Simulation summary

Boltzmann equation in the hybrid HSE06, with La's mass set to 40.1 predicts that La2Be2O5 (C2/c) (temperature: 300, mass of: La, mass: 40.1) has a ⟨κ_l⟩ (300 K, BTE, HSE06, one element assigned a different mass) of 3.10 W/(m·K), a maximum directional κ_lat at T = 300 K from the phonon BTE with HSE06 force constants and an artificial mass for one element of 3.30 W/(m·K), a lowest directional κ_L at 300 K from the HSE06 phonon Boltzmann transport equation with one element's mass modified of 2.93 W/(m·K), a ratio of maximum to minimum directional lattice thermal conductivity at 300 K from the Boltzmann transport equation with HSE06 and a modified atomic mass for one element of 1.13, an average isotopically pure lattice thermal conductivity at 300 K (BTE, HSE06, atomic mass of one element changed) of 3.10 W/(m·K) and a mean relative phonon linewidth at 300 K (BTE, HSE06, one element's mass changed) of 4.73 %.

Boltzmann equation in the hybrid HSE06, with In's mass set to 24.3 gives Mg2InSbN4 (Pmn2_1, No. 31) (temperature: 300, mass of: In, mass: 24.3) a ⟨κ_l⟩ (300 K, BTE, HSE06, one element assigned a different mass) of 54.08 W/(m·K), a maximum directional κ_lat at T = 300 K from the phonon BTE with HSE06 force constants and an artificial mass for one element of 59.89 W/(m·K), a lowest directional κ_L at 300 K from the HSE06 phonon Boltzmann transport equation with one element's mass modified of 45.01 W/(m·K), a ratio of maximum to minimum directional lattice thermal conductivity at 300 K from the Boltzmann transport equation with HSE06 and a modified atomic mass for one element of 1.33, an average isotopically pure lattice thermal conductivity at 300 K (BTE, HSE06, atomic mass of one element changed) of 56.28 W/(m·K) and a mean relative phonon linewidth at 300 K (BTE, HSE06, one element's mass changed) of 0.40 %.

Boltzmann equation in the hybrid HSE06, with Cd's mass set to 24.3 gives ordered Cd0.25Zn0.75O (P3m1, No. 156) (temperature: 300, mass of: Cd, mass: 24.3) a ⟨κ_l⟩ (300 K, BTE, HSE06, one element assigned a different mass) of 21.89 W/(m·K), a maximum directional κ_lat at T = 300 K from the phonon BTE with HSE06 force constants and an artificial mass for one element of 24.16 W/(m·K), a lowest directional κ_L at 300 K from the HSE06 phonon Boltzmann transport equation with one element's mass modified of 17.35 W/(m·K), a ratio of maximum to minimum directional lattice thermal conductivity at 300 K from the Boltzmann transport equation with HSE06 and a modified atomic mass for one element of 1.39, an average isotopically pure lattice thermal conductivity at 300 K (BTE, HSE06, atomic mass of one element changed) of 23.14 W/(m·K) and a mean relative phonon linewidth at 300 K (BTE, HSE06, one element's mass changed) of 1.34 %.

Boltzmann equation in the hybrid HSE06, with O's mass set to 4 predicts that grattarolaite (Fe3O3(PO4)) (R3m) (temperature: 300, mass of: O, mass: 4.0) (remark: without scattering by spins) has a ⟨κ_l⟩ (300 K, BTE, HSE06, one element assigned a different mass) of 9.70 W/(m·K), a maximum directional κ_lat at T = 300 K from the phonon BTE with HSE06 force constants and an artificial mass for one element of 9.79 W/(m·K), a lowest directional κ_L at 300 K from the HSE06 phonon Boltzmann transport equation with one element's mass modified of 9.51 W/(m·K), a ratio of maximum to minimum directional lattice thermal conductivity at 300 K from the Boltzmann transport equation with HSE06 and a modified atomic mass for one element of 1.03, an average isotopically pure lattice thermal conductivity at 300 K (BTE, HSE06, atomic mass of one element changed) of 9.73 W/(m·K) and an a-axis phonon thermal conductivity κ_ph at T = 300 K from HSE06 Boltzmann transport with one element's mass artificially changed of 9.79 W/(m·K).

Boltzmann equation in the hybrid HSE06, with Sr's mass set to 40.1 predicts that Sr2Zr7O16 (R-3, No. 148) (temperature: 300, grain: 20, mass of: Sr, mass: 40.1) has a ⟨κ_l⟩ (300 K, BTE, HSE06, one element assigned a different mass) of 5.88 W/(m·K), a maximum directional κ_lat at T = 300 K from the phonon BTE with HSE06 force constants and an artificial mass for one element of 6.32 W/(m·K), a lowest directional κ_L at 300 K from the HSE06 phonon Boltzmann transport equation with one element's mass modified of 5.66 W/(m·K), a ratio of maximum to minimum directional lattice thermal conductivity at 300 K from the Boltzmann transport equation with HSE06 and a modified atomic mass for one element of 1.12, an average isotopically pure lattice thermal conductivity at 300 K (BTE, HSE06, atomic mass of one element changed) of 5.91 W/(m·K) and a mean relative phonon linewidth at 300 K (BTE, HSE06, one element's mass changed) of 2.27 %.

Boltzmann equation in the hybrid HSE06, with As's mass set to 209 predicts that Mg2InAsN4 (Pmn2_1, No. 31) (temperature: 300, mass of: As, mass: 209.0) has a ⟨κ_l⟩ (300 K, BTE, HSE06, one element assigned a different mass) of 47.62 W/(m·K), a maximum directional κ_lat at T = 300 K from the phonon BTE with HSE06 force constants and an artificial mass for one element of 58.30 W/(m·K), a lowest directional κ_L at 300 K from the HSE06 phonon Boltzmann transport equation with one element's mass modified of 34.27 W/(m·K), a ratio of maximum to minimum directional lattice thermal conductivity at 300 K from the Boltzmann transport equation with HSE06 and a modified atomic mass for one element of 1.70, an average isotopically pure lattice thermal conductivity at 300 K (BTE, HSE06, atomic mass of one element changed) of 48.36 W/(m·K) and a mean relative phonon linewidth at 300 K (BTE, HSE06, one element's mass changed) of 0.52 %.

Boltzmann equation in the hybrid HSE06, with Li's mass set to 20 predicts that Li2CdGeTe4 (I-42m) (temperature: 300, mass of: Li, mass: 20.0) has a ⟨κ_l⟩ (300 K, BTE, HSE06, one element assigned a different mass) of 3.64 W/(m·K), a maximum directional κ_lat at T = 300 K from the phonon BTE with HSE06 force constants and an artificial mass for one element of 4.23 W/(m·K), a lowest directional κ_L at 300 K from the HSE06 phonon Boltzmann transport equation with one element's mass modified of 2.44 W/(m·K), a ratio of maximum to minimum directional lattice thermal conductivity at 300 K from the Boltzmann transport equation with HSE06 and a modified atomic mass for one element of 1.74, an average isotopically pure lattice thermal conductivity at 300 K (BTE, HSE06, atomic mass of one element changed) of 3.72 W/(m·K) and a mean relative phonon linewidth at 300 K (BTE, HSE06, one element's mass changed) of 1.43 %.

Boltzmann equation in the hybrid HSE06, with Cd's mass set to 200.6 gives CdBeTe2 (I-42d, No. 122) (temperature: 300, mass of: Cd, mass: 200.6) a ⟨κ_l⟩ (300 K, BTE, HSE06, one element assigned a different mass) of 5.21 W/(m·K), a maximum directional κ_lat at T = 300 K from the phonon BTE with HSE06 force constants and an artificial mass for one element of 5.43 W/(m·K), a lowest directional κ_L at 300 K from the HSE06 phonon Boltzmann transport equation with one element's mass modified of 4.78 W/(m·K), a ratio of maximum to minimum directional lattice thermal conductivity at 300 K from the Boltzmann transport equation with HSE06 and a modified atomic mass for one element of 1.14, an average isotopically pure lattice thermal conductivity at 300 K (BTE, HSE06, atomic mass of one element changed) of 5.33 W/(m·K) and a mean relative phonon linewidth at 300 K (BTE, HSE06, one element's mass changed) of 0.90 %.

Boltzmann equation in the hybrid HSE06, with Mg's mass set to 114.8 predicts that MgVO3 (Cmcm, No. 63) (temperature: 300, grain: 50, mass of: Mg, mass: 114.8) (remark: without scattering by spins) has a ⟨κ_l⟩ (300 K, BTE, HSE06, one element assigned a different mass) of 11.96 W/(m·K), a maximum directional κ_lat at T = 300 K from the phonon BTE with HSE06 force constants and an artificial mass for one element of 14.13 W/(m·K), a lowest directional κ_L at 300 K from the HSE06 phonon Boltzmann transport equation with one element's mass modified of 9.31 W/(m·K), a ratio of maximum to minimum directional lattice thermal conductivity at 300 K from the Boltzmann transport equation with HSE06 and a modified atomic mass for one element of 1.52, an average isotopically pure lattice thermal conductivity at 300 K (BTE, HSE06, atomic mass of one element changed) of 12.19 W/(m·K) and an a-axis phonon thermal conductivity κ_ph at T = 300 K from HSE06 Boltzmann transport with one element's mass artificially changed of 12.45 W/(m·K).

Boltzmann equation in the hybrid HSE06, with Mg's mass set to 112.4 predicts that MgCd4S5 (I-4) (temperature: 300, mass of: Mg, mass: 112.4) has a ⟨κ_l⟩ (300 K, BTE, HSE06, one element assigned a different mass) of 15.66 W/(m·K), a maximum directional κ_lat at T = 300 K from the phonon BTE with HSE06 force constants and an artificial mass for one element of 16.32 W/(m·K), a lowest directional κ_L at 300 K from the HSE06 phonon Boltzmann transport equation with one element's mass modified of 14.35 W/(m·K), a ratio of maximum to minimum directional lattice thermal conductivity at 300 K from the Boltzmann transport equation with HSE06 and a modified atomic mass for one element of 1.14, an average isotopically pure lattice thermal conductivity at 300 K (BTE, HSE06, atomic mass of one element changed) of 16.40 W/(m·K) and a mean relative phonon linewidth at 300 K (BTE, HSE06, one element's mass changed) of 0.65 %.

Boltzmann equation in the hybrid HSE06, with Eu's mass set to 40.1 gives EuGd2Te4 (P2/m) (temperature: 300, mass of: Eu, mass: 40.1) (remark: without scattering by spins) a ⟨κ_l⟩ (300 K, BTE, HSE06, one element assigned a different mass) of 2.52 W/(m·K), a maximum directional κ_lat at T = 300 K from the phonon BTE with HSE06 force constants and an artificial mass for one element of 3.34 W/(m·K), a lowest directional κ_L at 300 K from the HSE06 phonon Boltzmann transport equation with one element's mass modified of 1.54 W/(m·K), a ratio of maximum to minimum directional lattice thermal conductivity at 300 K from the Boltzmann transport equation with HSE06 and a modified atomic mass for one element of 2.17, an average isotopically pure lattice thermal conductivity at 300 K (BTE, HSE06, atomic mass of one element changed) of 2.56 W/(m·K) and an a-axis phonon thermal conductivity κ_ph at T = 300 K from HSE06 Boltzmann transport with one element's mass artificially changed of 2.56 W/(m·K).

Boltzmann equation in the hybrid HSE06, with O's mass set to 27.7 gives PbCd2O4 (Imma) (temperature: 300, grain: 20, mass of: O, mass: 27.7) a ⟨κ_l⟩ (300 K, BTE, HSE06, one element assigned a different mass) of 7.85 W/(m·K), a maximum directional κ_lat at T = 300 K from the phonon BTE with HSE06 force constants and an artificial mass for one element of 8.75 W/(m·K), a lowest directional κ_L at 300 K from the HSE06 phonon Boltzmann transport equation with one element's mass modified of 7.18 W/(m·K), a ratio of maximum to minimum directional lattice thermal conductivity at 300 K from the Boltzmann transport equation with HSE06 and a modified atomic mass for one element of 1.22, an average isotopically pure lattice thermal conductivity at 300 K (BTE, HSE06, atomic mass of one element changed) of 7.89 W/(m·K) and a mean relative phonon linewidth at 300 K (BTE, HSE06, one element's mass changed) of 2.30 %.

Boltzmann equation in the hybrid HSE06, with Cd's mass set to 65.4 gives CdAl10O16 (R3m) (temperature: 300, mass of: Cd, mass: 65.4) a ⟨κ_l⟩ (300 K, BTE, HSE06, one element assigned a different mass) of 11.82 W/(m·K), a maximum directional κ_lat at T = 300 K from the phonon BTE with HSE06 force constants and an artificial mass for one element of 13.24 W/(m·K), a lowest directional κ_L at 300 K from the HSE06 phonon Boltzmann transport equation with one element's mass modified of 11.11 W/(m·K), a ratio of maximum to minimum directional lattice thermal conductivity at 300 K from the Boltzmann transport equation with HSE06 and a modified atomic mass for one element of 1.19, an average isotopically pure lattice thermal conductivity at 300 K (BTE, HSE06, atomic mass of one element changed) of 11.89 W/(m·K) and a mean relative phonon linewidth at 300 K (BTE, HSE06, one element's mass changed) of 1.23 %.

Boltzmann equation in the hybrid HSE06, with Rb's mass set to 300 predicts that RbMoSbO6 (Ima2, No. 46) (temperature: 300, mass of: Rb, mass: 300.0) has a ⟨κ_l⟩ (300 K, BTE, HSE06, one element assigned a different mass) of 1.96 W/(m·K), a maximum directional κ_lat at T = 300 K from the phonon BTE with HSE06 force constants and an artificial mass for one element of 2.54 W/(m·K), a lowest directional κ_L at 300 K from the HSE06 phonon Boltzmann transport equation with one element's mass modified of 1.39 W/(m·K), a ratio of maximum to minimum directional lattice thermal conductivity at 300 K from the Boltzmann transport equation with HSE06 and a modified atomic mass for one element of 1.83, an average isotopically pure lattice thermal conductivity at 300 K (BTE, HSE06, atomic mass of one element changed) of 1.97 W/(m·K) and a mean relative phonon linewidth at 300 K (BTE, HSE06, one element's mass changed) of 2.35 %.

Boltzmann equation in the hybrid HSE06, with Se's mass set to 16 predicts that CaFeOSe (Pnma, No. 62) (temperature: 300, mass of: Se, mass: 16.0) (remark: without scattering by spins) has a ⟨κ_l⟩ (300 K, BTE, HSE06, one element assigned a different mass) of 6.20 W/(m·K), a maximum directional κ_lat at T = 300 K from the phonon BTE with HSE06 force constants and an artificial mass for one element of 7.17 W/(m·K), a lowest directional κ_L at 300 K from the HSE06 phonon Boltzmann transport equation with one element's mass modified of 4.90 W/(m·K), a ratio of maximum to minimum directional lattice thermal conductivity at 300 K from the Boltzmann transport equation with HSE06 and a modified atomic mass for one element of 1.46, an average isotopically pure lattice thermal conductivity at 300 K (BTE, HSE06, atomic mass of one element changed) of 6.24 W/(m·K) and an a-axis phonon thermal conductivity κ_ph at T = 300 K from HSE06 Boltzmann transport with one element's mass artificially changed of 6.52 W/(m·K).

Boltzmann equation in the hybrid HSE06, with Cd's mass set to 24.3 gives CdCN2 (R-3m, No. 166) (temperature: 300, grain: 20, mass of: Cd, mass: 24.3) a ⟨κ_l⟩ (300 K, BTE, HSE06, one element assigned a different mass) of 7.56 W/(m·K), a maximum directional κ_lat at T = 300 K from the phonon BTE with HSE06 force constants and an artificial mass for one element of 10.23 W/(m·K), a lowest directional κ_L at 300 K from the HSE06 phonon Boltzmann transport equation with one element's mass modified of 6.22 W/(m·K), a ratio of maximum to minimum directional lattice thermal conductivity at 300 K from the Boltzmann transport equation with HSE06 and a modified atomic mass for one element of 1.64, an average isotopically pure lattice thermal conductivity at 300 K (BTE, HSE06, atomic mass of one element changed) of 7.58 W/(m·K) and a mean relative phonon linewidth at 300 K (BTE, HSE06, one element's mass changed) of 3.69 %.

Boltzmann equation in the hybrid HSE06, with B's mass set to 114.8 gives CuHg2BS4 (I-4, No. 82) (temperature: 300, mass of: B, mass: 114.8) a ⟨κ_l⟩ (300 K, BTE, HSE06, one element assigned a different mass) of 1.19 W/(m·K), a maximum directional κ_lat at T = 300 K from the phonon BTE with HSE06 force constants and an artificial mass for one element of 1.27 W/(m·K), a lowest directional κ_L at 300 K from the HSE06 phonon Boltzmann transport equation with one element's mass modified of 1.02 W/(m·K), a ratio of maximum to minimum directional lattice thermal conductivity at 300 K from the Boltzmann transport equation with HSE06 and a modified atomic mass for one element of 1.25, an average isotopically pure lattice thermal conductivity at 300 K (BTE, HSE06, atomic mass of one element changed) of 1.19 W/(m·K) and a mean relative phonon linewidth at 300 K (BTE, HSE06, one element's mass changed) of 3.68 %.

Boltzmann equation in the hybrid HSE06, with O's mass set to 1 predicts that B3 MgO (temperature: 300, mass of: O, mass: 1.0) has a ⟨κ_l⟩ (300 K, BTE, HSE06, one element assigned a different mass) of 166.31 W/(m·K), a maximum directional κ_lat at T = 300 K from the phonon BTE with HSE06 force constants and an artificial mass for one element of 166.31 W/(m·K), a lowest directional κ_L at 300 K from the HSE06 phonon Boltzmann transport equation with one element's mass modified of 166.31 W/(m·K), a ratio of maximum to minimum directional lattice thermal conductivity at 300 K from the Boltzmann transport equation with HSE06 and a modified atomic mass for one element of 1.00, an average isotopically pure lattice thermal conductivity at 300 K (BTE, HSE06, atomic mass of one element changed) of 321.08 W/(m·K) and a mean relative phonon linewidth at 300 K (BTE, HSE06, one element's mass changed) of 0.20 %.

Boltzmann equation in the hybrid HSE06, with W's mass set to 88.9 gives Y6WO12 (R-3, No. 148) (temperature: 300, mass of: W, mass: 88.9) a ⟨κ_l⟩ (300 K, BTE, HSE06, one element assigned a different mass) of 4.01 W/(m·K), a maximum directional κ_lat at T = 300 K from the phonon BTE with HSE06 force constants and an artificial mass for one element of 4.76 W/(m·K), a lowest directional κ_L at 300 K from the HSE06 phonon Boltzmann transport equation with one element's mass modified of 3.63 W/(m·K), a ratio of maximum to minimum directional lattice thermal conductivity at 300 K from the Boltzmann transport equation with HSE06 and a modified atomic mass for one element of 1.31, an average isotopically pure lattice thermal conductivity at 300 K (BTE, HSE06, atomic mass of one element changed) of 4.01 W/(m·K) and a mean relative phonon linewidth at 300 K (BTE, HSE06, one element's mass changed) of 2.60 %.

Boltzmann equation in the hybrid HSE06, with Nd's mass set to 88.9 gives CaNdYBeO5 (Pna2_1, No. 33) (temperature: 300, mass of: Nd, mass: 88.9) a ⟨κ_l⟩ (300 K, BTE, HSE06, one element assigned a different mass) of 3.85 W/(m·K), a maximum directional κ_lat at T = 300 K from the phonon BTE with HSE06 force constants and an artificial mass for one element of 4.21 W/(m·K), a lowest directional κ_L at 300 K from the HSE06 phonon Boltzmann transport equation with one element's mass modified of 3.36 W/(m·K), a ratio of maximum to minimum directional lattice thermal conductivity at 300 K from the Boltzmann transport equation with HSE06 and a modified atomic mass for one element of 1.25, an average isotopically pure lattice thermal conductivity at 300 K (BTE, HSE06, atomic mass of one element changed) of 3.88 W/(m·K) and a mean relative phonon linewidth at 300 K (BTE, HSE06, one element's mass changed) of 2.04 %.

Boltzmann equation in the hybrid HSE06, with Co's mass set to 27 gives CaFe2O4-type CaCo2O4 (temperature: 300, grain: 20, mass of: Co, mass: 27.0) a ⟨κ_l⟩ (300 K, BTE, HSE06, one element assigned a different mass) of 32.11 W/(m·K), a maximum directional κ_lat at T = 300 K from the phonon BTE with HSE06 force constants and an artificial mass for one element of 57.15 W/(m·K), a lowest directional κ_L at 300 K from the HSE06 phonon Boltzmann transport equation with one element's mass modified of 19.56 W/(m·K), a ratio of maximum to minimum directional lattice thermal conductivity at 300 K from the Boltzmann transport equation with HSE06 and a modified atomic mass for one element of 2.92, an average isotopically pure lattice thermal conductivity at 300 K (BTE, HSE06, atomic mass of one element changed) of 32.96 W/(m·K) and a mean relative phonon linewidth at 300 K (BTE, HSE06, one element's mass changed) of 0.50 %.

Boltzmann equation in the hybrid HSE06, with Mg's mass set to 63.5 gives Cu2Mg(PO4)2 (P1) (temperature: 300, mass of: Mg, mass: 63.5) (remark: without scattering by spins) a ⟨κ_l⟩ (300 K, BTE, HSE06, one element assigned a different mass) of 6.16 W/(m·K), a maximum directional κ_lat at T = 300 K from the phonon BTE with HSE06 force constants and an artificial mass for one element of 7.74 W/(m·K), a lowest directional κ_L at 300 K from the HSE06 phonon Boltzmann transport equation with one element's mass modified of 4.26 W/(m·K), a ratio of maximum to minimum directional lattice thermal conductivity at 300 K from the Boltzmann transport equation with HSE06 and a modified atomic mass for one element of 1.82, an average isotopically pure lattice thermal conductivity at 300 K (BTE, HSE06, atomic mass of one element changed) of 6.22 W/(m·K) and an a-axis phonon thermal conductivity κ_ph at T = 300 K from HSE06 Boltzmann transport with one element's mass artificially changed of 7.16 W/(m·K).

Boltzmann equation in the hybrid HSE06, with Be's mass set to 200 predicts that chalcopyrite BeGeAs2 (temperature: 300, grain: 20, mass of: Be, mass: 200.0) has a ⟨κ_l⟩ (300 K, BTE, HSE06, one element assigned a different mass) of 25.09 W/(m·K), a maximum directional κ_lat at T = 300 K from the phonon BTE with HSE06 force constants and an artificial mass for one element of 25.53 W/(m·K), a lowest directional κ_L at 300 K from the HSE06 phonon Boltzmann transport equation with one element's mass modified of 24.87 W/(m·K), a ratio of maximum to minimum directional lattice thermal conductivity at 300 K from the Boltzmann transport equation with HSE06 and a modified atomic mass for one element of 1.03, an average isotopically pure lattice thermal conductivity at 300 K (BTE, HSE06, atomic mass of one element changed) of 25.33 W/(m·K) and a mean relative phonon linewidth at 300 K (BTE, HSE06, one element's mass changed) of 0.62 %.

Boltzmann equation in the hybrid HSE06, with Ba's mass set to 275 predicts that double perovskite Ba2LuSbO6 (temperature: 300, mass of: Ba, mass: 275.0) has a ⟨κ_l⟩ (300 K, BTE, HSE06, one element assigned a different mass) of 4.01 W/(m·K), a maximum directional κ_lat at T = 300 K from the phonon BTE with HSE06 force constants and an artificial mass for one element of 4.01 W/(m·K), a lowest directional κ_L at 300 K from the HSE06 phonon Boltzmann transport equation with one element's mass modified of 4.01 W/(m·K), a ratio of maximum to minimum directional lattice thermal conductivity at 300 K from the Boltzmann transport equation with HSE06 and a modified atomic mass for one element of 1.00, an average isotopically pure lattice thermal conductivity at 300 K (BTE, HSE06, atomic mass of one element changed) of 4.02 W/(m·K) and a mean relative phonon linewidth at 300 K (BTE, HSE06, one element's mass changed) of 2.45 %.